Calculated properties

With r2SCAN, we obtain for Rb3VO4 in Pnma an E_f of -2.4 eV per atom.
Calculations on SnIrPa in F-43m, No. 216 with r2SCAN yield an E_f of -0.8 eV per atom.
Experiment gives GeS (Pnma) a formation enthalpy of -69 kJ/mol (298 K). Calculations on germanium(II) sulfide in P6₃mc, No. 186 with HSE06+D3 yield an E_f of -0.2 eV per atom.
Calculations on Ti₃Y₂O₉ in Pnma, No. 62 with r2SCAN yield an E_f of -3.5 eV per atom.